r²SCAN predicts that orthorhombic SrNdCuS$_3$ (Pnma, orthorhombic) has a K/μ of 1.70, a v$_l$ of 4.59 km s⁻¹, a transverse sound velocity of 2.64 km s⁻¹, an average sound velocity of 2.93 km s⁻¹, a T$_D$ of 306 K and a κ$_L$,min of 0.68 W/m·K.

r²SCAN+rVV10 predicts that monoclinic C$_{16}$H$_{16}$N$_2$O$_5$S (P2$_1$, monoclinic) has an effective mass of electrons of 4.40 m0.

r²SCAN gives monoclinic Mg$_2$Ir$_2$Sn (C2/c, monoclinic) a real dielectric function ε$_1$(633 nm) of 3.9 and an imaginary dielectric function ε$_2$(633 nm) of 19.

r²SCAN gives monoclinic CsC$_3$ON$_3$ (P2$_1$/c, monoclinic) a number of electrons in occupied 5p states per Cs atom of 6.0, a Cs 5p-band center vs. VBM (occupied states) of -7.26 eV, a number of electrons in occupied 2p states per C atom of 2.2, a C 2p-band center vs. VBM (occupied states) of -5.42 eV, a number of electrons in occupied 2p states per O atom of 4.4 and an O 2p-band center vs. VBM (occupied states) of -3.67 eV.

r²SCAN gives tetragonal Mg$_5$Cu$_4$Zn (P4/mmm, tetragonal) a volume-normalized absorption cross section of a small nanosphere in water (400–700 nm) of 9.5 μm²/μm³ and a volume-normalized absorption cross section of a small nanosphere in water (700–1350 nm) of 2.3 μm²/μm³.

r²SCAN+rVV10 predicts that CsAgCdTe2 (I-4m2) has a splitting of the top two valence bands of 0.00 eV.

r²SCAN predicts that CaFe2Ga2C (P4/mmm) has a plasma frequency ω$_p$ of 2.52 eV, a root-mean-square Fermi velocity of 3.52 ×10⁵ m/s, a λ × ρ$_0$ of 29.9 ×10⁻¹⁶ Ω m², a plasma frequency along the direction where it is lowest of 2.32 eV, a largest principal plasma frequency of 2.61 eV and a best-axis ρλ of 28.5 ×10⁻¹⁶ Ω m².

r²SCAN gives Au5Ga2Sn2 (C2/m) a volume-normalized absorption cross section of a small nanosphere in water (400–700 nm) of 15 μm²/μm³ and a volume-normalized absorption cross section of a small nanosphere in water (700–1350 nm) of 2.9 μm²/μm³.

r²SCAN predicts that RbPtTeO6 (P312) has an atomic volume of 17 Å3/atom.

r²SCAN+SOC gives rhombohedral FrYTe$_2$ (R$\bar{3}$m, rhombohedral) an energy separation between the VBM and the split-off band of 0.90 eV, a SOC-induced valence-band spin splitting of 0.00 meV, a valence-band spin-splitting coefficient α of 0.00 eV Å, a conduction band spin-splitting energy of 0.00 meV and a SOC-induced spin-splitting parameter α (conduction band) of 0.00 eV Å.

r²SCAN+rVV10 gives C12H12Cl6Cu2Zr (P21/m) a number of electrons in occupied 3p states per Cl atom of 5.5 and a Cl 3p-band center vs. VBM (occupied states) of -3.47 eV.

r²SCAN gives rhombohedral Ca$_2$La$_2$Pt$_3$ (R$\bar{3}$m, rhombohedral) a plasma frequency ω$_p$ of 3.54 eV, a root-mean-square Fermi velocity of 4.08 ×10⁵ m/s, a λ × ρ$_0$ of 17.7 ×10⁻¹⁶ Ω m², a plasma frequency along the direction where it is lowest of 3.08 eV, a largest principal plasma frequency of 4.32 eV and a best-axis ρλ of 12.5 ×10⁻¹⁶ Ω m².

r²SCAN+rVV10 predicts that tetragonal Sr$_2$AgAu$_4$Sb$_3$ (P$\bar{4}$m2, tetragonal) has a number of electrons in occupied 5p states per Sb atom of 4.1 and an occupied Sb 5p band center relative to the Fermi level of -3.60 eV.

r²SCAN predicts that orthorhombic Ag$_5$In (Cmmm, orthorhombic) has a 450 nm reflectance of 69 %, a 550 nm reflectance of 80 %, a 633 nm reflectance of 88 % and a 650 nm reflectance of 89 %.

r²SCAN predicts that tetragonal K$_2$PtH$_4$ (P4$_2$/mnm, tetragonal) has an atomic volume of 18 Å3/atom.

r²SCAN gives Sr3Cu2O4F2 (I4/mmm) an effective mass of electrons of 0.95 m0.